According to transition-state theory on r2SCAN+rVV10 (no better than guessing on published processes), the initial uptake of bis(N,N'-diisopropylacetamidinato)manganese with no inhibitor on clean (100) face of TiN versus amorphous Si3N4 carrying 4.3 NH2 and 4.3 NH groups per square nanometer (partial pressure of the precursor: 10 Pa) (remark: this method missed its lab check on sticking probabilities; first steps on ideal surfaces, not a film's selectivity; one patch of a glass that a learned potential made; the slab has a lower form; this approach missed its lab check on selectivity; uptake on Si3N4 may be too high; uptake on TiN(100) may be too high) has a log10 of the uptake rate ratio, TiN(100) versus Si3N4, 150 °C of 1.3 and a log10 of the uptake rate ratio, TiN(100) versus Si3N4, 250 °C of 1.3.